Calculated properties

Within MACE-MPA-0 (machine-learned potential), trigonal Al3As2Sb (P3m1) is found to have a modulus of rigidity (Hill average) of 29.27 GPa, a Hill-averaged Young's modulus of 76.67 GPa, an elastic constant C11 of 111.2 GPa, an elastic constant C12 of 45.44 GPa, an elastic constant C13 of 41.94 GPa and an elastic constant C33 of 123.8 GPa. orthorhombic CoPdF4 (Cmmm) was studied in SevenNet-0 (machine-learned potential), where its modulus of rigidity (Hill average) equals 18.49 GPa and its Hill-averaged Young's modulus equals 52.18 GPa. Within GFN1-xTB (tight binding), zinc blende Sn0.5Ge0.5 is found to have a modulus of rigidity (Hill average) of 22.37 GPa, a Hill-averaged Young's modulus of 60.20 GPa, an E − E(P-3m1) of -87.56 meV per atom, a polycrystalline Poisson's ratio ν (Hill average) of 0.345, an empirically estimated Vickers hardness of 3.378 GPa and a longitudinal sound speed in the polycrystalline material of 4.107 km s⁻¹. Within MACE-MPA-0 (machine-learned potential), KInP2O7 (C2) is found to have a modulus of rigidity (Hill average) of 13.02 GPa, a Hill-averaged Young's modulus of 33.49 GPa, a polycrystalline Poisson's ratio ν (Hill average) of 0.286, a longitudinal sound speed in the polycrystalline material of 3.845 km s⁻¹, a transverse acoustic velocity v_T in polycrystalline form of 2.104 km s⁻¹ and a Debye characteristic temperature from elastic data of 272.6 K. trigonal ordered Cd0.5Zn0.5S (P3m1) (at the lattice parameters of CdZnSe2) was studied in PET-OMat-S (machine-learned potential), where its modulus of rigidity (Hill average) equals 20.11 GPa, its Hill-averaged Young's modulus equals 49.02 GPa, its elastic constant C11 equals 54.74 GPa, its elastic constant C12 equals 18.20 GPa, its elastic constant C13 equals 11.86 GPa and its elastic constant C33 equals 68.16 GPa. Within DFT (PBE), ZnSiO3 (Ibam) (started as Ibam) is found to have a modulus of rigidity (Hill average) of 30.03 GPa, a Hill-averaged Young's modulus of 83.37 GPa, a polycrystalline Poisson's ratio ν (Hill average) of 0.388, a longitudinal sound speed in the polycrystalline material of 7.086 km s⁻¹ and a transverse acoustic velocity v_T in polycrystalline form of 3.032 km s⁻¹. Within SevenNet-l3i5 (machine-learned potential), HfMo2N3 (P63/mmc) is found to have a modulus of rigidity (Hill average) of 92.85 GPa, a Hill-averaged Young's modulus of 238.4 GPa and an energy relative to the P-3m1 ordering of -7.160 meV per atom. orthorhombic ordered Mg0.625Cd0.375S (P222) was studied in PET-MAD-S 1.6 (machine-learned potential), where its modulus of rigidity (Hill average) equals 18.88 GPa, its Hill-averaged Young's modulus equals 51.24 GPa and its energy relative to the P-4 ordering equals 0.928 meV per atom.